First-principles data

scalar-relativistic Hartree-Fock predicts that the isolated neutral Li–Tl diatomic system (lowest electronic state found, relative to the separate atoms) (remark: not checked against measurements) has an interatomic potential energy U(r) at r = 0.125 Å of 9961.7 eV, an interatomic potential energy U(r) at r = 0.15 Å of 7067.0 eV, an interatomic potential energy U(r) at r = 0.2 Å of 3924.7 eV, an interatomic potential energy U(r) at r = 0.25 Å of 2427.1 eV, an interatomic potential energy U(r) at r = 0.3 Å of 1609.6 eV and an interatomic potential energy U(r) at r = 0.35 Å of 1108.1 eV.
scalar-relativistic r²SCAN gives the isolated neutral K–Ta diatomic system (lowest electronic state found, relative to the separate atoms) (remark: not checked against measurements; lacks spin-orbit coupling, which matters here) an interatomic potential energy U(r) at r = 1.6 Å of 12.53 eV, an interatomic potential energy U(r) at r = 1.8 Å of 5.591 eV, an interatomic potential energy U(r) at r = 2 Å of 2.546 eV, an interatomic potential energy U(r) at r = 2.2 Å of 1.066 eV, an interatomic potential energy U(r) at r = 2.4 Å of 0.154 eV and an interatomic potential energy U(r) at r = 2.6 Å of -0.374 eV.
scalar-relativistic LDA predicts that the isolated neutral Be–Nb diatomic system (lowest electronic state found, relative to the separate atoms) (remark: not checked against measurements) has an interatomic potential energy U(r) at r = 0.35 Å of 1003.7 eV, an interatomic potential energy U(r) at r = 0.4 Å of 711.4 eV, an interatomic potential energy U(r) at r = 0.45 Å of 514.3 eV, an interatomic potential energy U(r) at r = 0.5 Å of 379.9 eV, an interatomic potential energy U(r) at r = 0.6 Å of 219.7 eV and an interatomic potential energy U(r) at r = 0.7 Å of 133.8 eV.
scalar-relativistic MP2 predicts that the isolated neutral P–Se diatomic system (lowest electronic state found, relative to the separate atoms) (remark: not checked against measurements) has an interatomic potential energy U(r) at r = 1.6 Å of 1.499 eV, an interatomic potential energy U(r) at r = 1.8 Å of -2.624 eV and an interatomic potential energy U(r) at r = 2 Å of -3.617 eV.
scalar-relativistic r²SCAN gives the isolated neutral O–Ta diatomic system (lowest electronic state found, relative to the separate atoms) (remark: not checked against measurements; lacks spin-orbit coupling, which matters here) an interatomic potential energy U(r) at r = 1.4 Å of -4.408 eV and an interatomic potential energy U(r) at r = 1.5 Å of -6.973 eV.
scalar-relativistic CCSD(T) gives the isolated neutral As–Cd diatomic system (lowest electronic state found, relative to the separate atoms) (remark: not checked against measurements) an interatomic potential energy U(r) at r = 0.8 Å of 468.1 eV, an interatomic potential energy U(r) at r = 0.9 Å of 291.0 eV, an interatomic potential energy U(r) at r = 1 Å of 179.5 eV, an interatomic potential energy U(r) at r = 1.1 Å of 112.0 eV, an interatomic potential energy U(r) at r = 1.2 Å of 70.85 eV and an interatomic potential energy U(r) at r = 1.3 Å of 45.56 eV.
scalar-relativistic LDA gives an isolated pair of neutral C and Cu atoms (lowest electronic state found, relative to the separate atoms) (remark: not checked against measurements) an interatomic potential energy U(r) at r = 0.4 Å of 699.5 eV, an interatomic potential energy U(r) at r = 0.45 Å of 503.8 eV, an interatomic potential energy U(r) at r = 0.5 Å of 359.6 eV, an interatomic potential energy U(r) at r = 0.6 Å of 185.4 eV, an interatomic potential energy U(r) at r = 0.7 Å of 100.1 eV and an interatomic potential energy U(r) at r = 0.8 Å of 56.41 eV.
scalar-relativistic PBE0 gives the isolated neutral P–Kr diatomic system (lowest electronic state found, relative to the separate atoms) (remark: not checked against measurements) an interatomic potential energy U(r) at r = 1.8 Å of 5.182 eV, an interatomic potential energy U(r) at r = 2 Å of 2.883 eV, an interatomic potential energy U(r) at r = 2.2 Å of 1.959 eV, an interatomic potential energy U(r) at r = 2.4 Å of 1.487 eV, an interatomic potential energy U(r) at r = 2.6 Å of 0.822 eV and an interatomic potential energy U(r) at r = 2.8 Å of 0.444 eV.
scalar-relativistic ωB97M-V predicts that an isolated pair of neutral H and Sn atoms (lowest electronic state found, relative to the separate atoms) (remark: not checked against measurements) has an interatomic potential energy U(r) at r = 1.2 Å of 1.664 eV, an interatomic potential energy U(r) at r = 1.3 Å of -0.212 eV and an interatomic potential energy U(r) at r = 1.4 Å of -1.397 eV.
scalar-relativistic r²SCAN gives the isolated neutral Ge–In diatomic system (lowest electronic state found, relative to the separate atoms) (remark: not checked against measurements) an interatomic potential energy U(r) at r = 0.8 Å of 458.2 eV, an interatomic potential energy U(r) at r = 0.9 Å of 284.5 eV, an interatomic potential energy U(r) at r = 1 Å of 175.3 eV, an interatomic potential energy U(r) at r = 1.1 Å of 108.8 eV, an interatomic potential energy U(r) at r = 1.2 Å of 68.40 eV and an interatomic potential energy U(r) at r = 1.3 Å of 43.56 eV.
scalar-relativistic PBE0 predicts that an isolated pair of neutral P and Lu atoms (lowest electronic state found, relative to the separate atoms) (remark: not checked against measurements) has an interatomic potential energy U(r) at r = 2 Å of -1.865 eV and an interatomic potential energy U(r) at r = 2.2 Å of -2.837 eV.
scalar-relativistic r²SCAN predicts that the isolated neutral Al–Ru diatomic system (lowest electronic state found, relative to the separate atoms) (remark: not checked against measurements) has an interatomic potential energy U(r) at r = 1.8 Å of -0.547 eV and an interatomic potential energy U(r) at r = 2 Å of -2.081 eV.